Compound  Case  Functional  Remark  Result
amorphous Al2O3 with no surface termination  one impact of a neutral 5 eV H atom, normal incidence, impact line 0.79 Å from an O atom 0.6 Å below the top and 0.88 Å from an Al atom 1.2 Å below the top, slab at 0 K, at peak force on the projectile  r2SCAN molecular dynamics  one trajectory, not a mean; a learned potential made the glass  force F exerted on the projectile 13.5 eV/Å; separation between the projectile and its nearest O neighbour 0.95 Å; projectile depth below the topmost host atom (negative if above) 0.33 Å; Ek(projectile) 0.55 eV
a Ga dangling bond (backed by two As and one O) near the interface of Al2O3 on Ga-terminated GaAs(001)  0.8 Å into the GaAs from interface 1, the upper cation-terminated (001) face of GaAs against Al2O3, total charge 0, reaction: among the atoms of Ga• + HF, a step that breaks As-Ga, Al-O and F-H and forms Al-F  HISS + transition-state theory with a kT/h prefactor  one path at one site in one model; a more direct path may be much lower; an end point may not be fully relaxed; not checked against measurements  decadic logarithm of the ZPVE-corrected rate constant of the reverse reaction in s⁻¹ at 125 °C -0.8; decadic logarithm of the ZPVE-corrected rate constant of the reverse reaction in s⁻¹ at 400 °C 5.0